When CoV11 in Immm is calculated with GGA-PBEsol, the lowest optical phonon at the zone centre (negative if imaginary) is 144.4 cm⁻¹.

We ran MACE-MPA-0 (machine-learned potential) on Ga3PtRu2 in Cmmm and found that its lowest optical phonon at the zone centre (negative if imaginary) is 85.94 cm⁻¹.

When Cu4Au5 in I4/mmm is calculated with EAM (force field) (remark: doubtful: it relaxed to a cell whose proportions differ from the given one's by over 8%), the lowest optical phonon at the zone centre (negative if imaginary) is 70.43 cm⁻¹.

When RuMoNbC in P-6m2 is calculated with PET-MAD-S 1.6 (machine-learned potential), the lowest optical phonon at the zone centre (negative if imaginary) is 52.84 cm⁻¹.

We ran PET-OMAD-S (machine-learned potential) on Pd5Pt in P-6m2 and found that its lowest optical phonon at the zone centre (negative if imaginary) is 30.41 cm⁻¹.

We ran MACE-MPA-0 (machine-learned potential) on La3NOS2 in C2/m and found that its lowest optical phonon at the zone centre (negative if imaginary) is 61.20 cm⁻¹.

We ran PET-OMat-S (machine-learned potential) on PdNbTi2 in P4/mmm and found that its lowest optical phonon at the zone centre (negative if imaginary) is 119.8 cm⁻¹.

We ran r2SCAN meta-GGA on PdBaSbO6 in P312 and found that its lowest optical phonon at the zone centre (negative if imaginary) is 89.79 cm⁻¹.

We ran PET-OMat-S (machine-learned potential) on TiCo2P2 in P-3m1 and found that its lowest optical phonon at the zone centre (negative if imaginary) is 169.4 cm⁻¹.

When Co3Pt4Ni in I4/mmm is calculated with GGA-PBEsol, the lowest optical phonon at the zone centre (negative if imaginary) is 86.62 cm⁻¹.

We ran MACE-MPA-0 (machine-learned potential) on CrPd4 in I4/m (remark: not the ground state) and found that its lowest optical phonon at the zone centre (negative if imaginary) is 107.8 cm⁻¹.

We ran GGA-PBEsol on AgPd4O8 in C2/m and found that its lowest optical phonon at the zone centre (negative if imaginary) is 47.31 cm⁻¹.